Simulation summary

crystal	space group	case	theory	remark	result
(110)-oriented tetragonal Sc$_{3}$RhNi$_{2}$ surface	P4/mmm	8.9 Å thin film	r2SCAN	-	surface energy 1.51 J/m^2
BaPdAgZn	-	film with its surfaces parallel to the (11-20) planes, t ≈ 9 Å, outermost Ag atoms replaced with Mg	HSE06	-	calculated energy band gap 0.00 eV
(010)-oriented orthorhombic Ca$_{3}$Ga$_{2}$Ge$_{2}$ surface	Immm	6.7 Å thin film	HSE06	doubtful	density of electronic states g(E) within roughly 0.2 eV on either side of the Fermi level 0.356 states/eV per atom
tetragonal V$_{3}$Mo$_{2}$Rh	P4/mmm	-	BEEF-vdW	doubtful: it includes the strain energy of another functional's geometry	E$_{f}$ -0.19 eV atom⁻¹
Hf4Zr4Mo3WIr4	P-43m	-	HSE06	-	calculated energy band gap 0.00 eV
Ga5Al3P5As3	P1	Zn substituting for Al (next to 1 As, 1 Ga and 2 P), 1 in 6	r2SCAN	-	unit cell dimension a 3.883 Å; unit-cell parameter b 6.794 Å; unit cell dimension c 13.27 Å; average distance from the dopant site to its 4 nearest neighbors 2.392 Å; lattice volume change on a per-atom basis -0.448 %
triclinic Ir$_{2}$Co$_{2}$PtAl$_{5}$	P-1	lead-on-aluminum substitution (next to 6 Al, 3 Co, 4 Ir and 1 Pt), 1/15 substitution	LDA	doubtful: it includes the strain energy of another functional's geometry	energy of substitution 4.25 eV
La5Rh2Au	Fmmm	-	HSE06	-	density of electronic states g(E) within roughly 0.4 eV on either side of the Fermi level 0.881 states/eV per atom
(100)-oriented tetragonal VGeSb surface	P4/nmm	9.0 Å thin film	PET-OMat-S (machine-learned potential)	-	surface energy 1.18 J/m^2
monoclinic Y$_{2}$ScIn$_{3}$Se$_{6}$	C2/m	-	PBEsol	-	E$_{f}$ -1.25 eV atom⁻¹
KLiMgO2	C2/m	neutral Li-on-K antisite, 30-atom cell	r2SCAN	-	average nearest-neighbor outward relaxation at the defect site -0.046 Å; max. displacement of host atoms 0.470 Å
(11-20)-oriented layered LiRhO$_{2}$ surface	-	4.6 Å thin film	vdW-DF2	-	E$_{vac}$ − E$_{CBM}$ 4.62 eV
orthorhombic YCuPbS$_{3}$	Pnma	bismuth-on-lead substitution, 1/8 substitution	PBEsol	doubtful	M$_{tot}$ per cell 0.336 μB; highest spin magnetic moment among all atomic sites 0.082 μB
rhombohedral TiSi$_{5}$C$_{6}$	R3	neutral carbon on the silicon site (site 1 of 3), 48-atom host supercell, chemical potentials taken from the elemental phases	HSE06	doubtful: the cell isn't fully relaxed	formation enthalpy 4.31 eV
MgZn$_{2}$P$_{2}$	-	film with its surfaces parallel to the (11-20) planes, ≈8-Å-thick layer with the outermost Zn substituted by Cu, indices in the ordered crystal's lattice basis	HSE06	doubtful: this k-mesh is coarse for a metal	work function φ 5.11 eV
Ca2Pd9Bi	P4/mmm	neutral Pd vacancy (site 2 of 4), 24-atom cell, from the pure elements	PET-OMAD-S (machine-learned potential)	-	formation enthalpy 0.83 eV
orthorhombic Ta$_{2}$Nb$_{10}$Sn$_{3}$As	Pmmm	gallium-on-tin substitution (next to 12 Nb), 1/6 substitution	PBEsol	-	density of electronic states g(E) within roughly 0.4 eV on either side of the Fermi level 1.019 states/eV per atom
cubic Sn$_{3}$Sb$_{4}$	P-43m	neutral antimony vacancy, calculated in a cell of 28 atoms	PBEsol	-	calculated E$_{LUMO}$ − E$_{HOMO}$ 0.000 eV
cubic Ni$_{2}$GeO$_{4}$	Fd-3m	lithium-on-nickel substitution, 1/8 substitution	PBEsol	-	calculated E$_{LUMO}$ − E$_{HOMO}$ 0.000 eV
rhombohedral ScIn$_{2}$CrO$_{6}$	R3	-	PBEsol	-	c$_{44}$ 83.80 GPa; highest spin magnetic moment among all atomic sites 2.503 μB; ν$_{H}$ 0.314; polycrystalline P-wave velocity 6.841 km s⁻¹; S-wave velocity of the polycrystalline material 3.562 km s⁻¹; Θ$_{D}$ (elastic) 525.6 K
(010)-oriented monoclinic FeAsTe surface	P2$_{1}$/c	9.1 Å thin film	N12-SX	-	calculated energy band gap 0.77 eV
CdZn7S6Te2	Cm	Sb substituting for Te (next to 1 Cd and 3 Zn), 1 in 4	HSE06	doubtful	M$_{tot}$ per cell 0.000 μB; highest spin magnetic moment among all atomic sites 0.000 μB
orthorhombic Nb$_{5}$SnGe$_{2}$	Fmmm	neutral germanium vacancy (site 1 of 2), calculated in a cell of 32 atoms	HSE06	-	density of electronic states g(E) within roughly 0.4 eV on either side of the Fermi level 0.335 states/eV per atom
orthorhombic Sc$_{6}$InGa$_{5}$	Immm	neutral scandium on the gallium site (site 2 of 3), calculated in a cell of 24 atoms	HISS	-	density of electronic states g(E) within roughly 0.4 eV on either side of the Fermi level 0.507 states/eV per atom